| Formula | Case | Method | Remark | Al 2p3/2 XPS peak position on a Fermi-referenced binding-energy scale calibrated with one measured line [eV] |
|---|---|---|---|---|
| bare NiAl(110) surface | surface Al atom (bonded to 6 Ni and 4 Al, and to S of the adsorbate; level with the adsorbate-free surface's top heavy atom; one of 2 alike) beside adsorbed atomic S, surface concentration Γ = 1.08 nm⁻² | r²SCAN ΔSCF on r²SCAN+rVV10 geometries | its lab check passed, but had no case like this; its calibration, in a metal, may not carry over | 72.78 |